Computed values

compound; space group; case; theory; remark; result
RbSm2CuS4; #63; -; HSE06; 4f levels left out; theoretical band gap 1.9 eV
NaLuTe2; #166; -; r²SCAN+rVV10; -; magnetic moment 0.0 μB per atom
Ca3Ni4Si4; #71; -; PBEsol; -; bulk modulus 99 GPa
Sr5Bi2O2; #123; -; r²SCAN with the gap of HSE06, with independent particles; -; "film's extinction coefficient k at 193 nm 1.46; film's refractive index n at 193 nm 1.25"
LaSbO4; #14; NSP calculation; r2SCAN; -; theoretical band gap 3.0 eV
InGeS3; #162; -; r²SCAN+rVV10; -; "lattice thermal conductivity along a at 300 K by the Boltzmann equation in r2SCAN 7.15 W/(m K); lattice thermal conductivity along b at 300 K by the Boltzmann equation in r2SCAN 7.15 W/(m K); lattice thermal conductivity along c at 300 K by the Boltzmann equation in r2SCAN 1.91 W/(m K); free path beyond which half of the heat is carried at 300 K by the Boltzmann equation in r2SCAN 66.0 nm; mean lattice thermal conductivity with one isotope of each element at 300 K by the Boltzmann equation in r2SCAN 5.44 W/(m K); share of the heat-carrying phonons' scattering that is by four-phonon collisions at 300 K by the Boltzmann equation in r2SCAN 6.4 %"
GaSbTe; #62; -; r²SCAN+rVV10; -; formation energy -0.3 eV per atom
Sr3Au4Ge4; #71; -; the bands' velocities (r²SCAN, with PBEsol's spin-orbit correction); -; plasma energy in r2SCAN, with any correction for spin-orbit coupling 3.69 eV
Tc3Co4Si; #139; -; r2SCAN; -; "largest atomic moment 1.59 μB; magnetisation 0.00 T; size of the spin polarisation at Fermi level 0.00 %; lead of parallel spins over the best other order -15 meV per magnetic atom"
Sc4PSe3; Cmmm; wavelength: 633, thickness: 10; PBEsol, for the best-conducting or the mean polarisation; above a zero of ε1 at 1.78 eV that is too damped to count; energy of the lowest plasmon for the best-conducting or the mean polarisation 17.84 eV
Zn3TeSe2; Cc; -; derived from AMSET without the carriers' screening of phonons (r²SCAN's bands fitted to HSE06's, with spin-orbit coupling), and from the phonons' Boltzmann equation (r²SCAN+rVV10); -; peak figure of merit with holes at 600 K for the lattice scaled from 300 K 0.113
ordered Mg0.8Cd0.2S; #119; -; r2SCAN; without LO-TO splitting; highest zone-center phonon 409 cm⁻¹
CuGeAsTe; #160; -; r2SCAN; "without scattering by electrons; metallic, and in good metals electrons carry most of the heat; the lattice part leaves out scattering by electrons, so may be too high"; "electronic thermal conductivity by Wiedemann Franz at 300 K 15.00 W/(m K); lattice thermal conductivity along a at 300 K by the Boltzmann equation in r2SCAN 12.96 W/(m K); lattice thermal conductivity along b at 300 K by the Boltzmann equation in r2SCAN 12.96 W/(m K); lattice thermal conductivity along c at 300 K by the Boltzmann equation in r2SCAN 12.30 W/(m K); mean lattice thermal conductivity with one isotope of each element at 300 K by the Boltzmann equation in r2SCAN 13.10 W/(m K); lattice thermal conductivity in its best direction at 300 K by the Boltzmann equation in r2SCAN 12.96 W/(m K)"
Co7NiSi16; #225; -; r2SCAN; -; magnetic moment 0.0 μB per atom
SrYGa3O7; #35; element: O, site: O1; the Bethe-Salpeter equation for an X-ray absorption spectrum (on r²SCAN's bands); -; cross-section at the first peak of the O K edge by the Bethe-Salpeter equation 1.46 Mb
PtTeICl; #11; -; HSE06; -; theoretical least direct gap 0.88 eV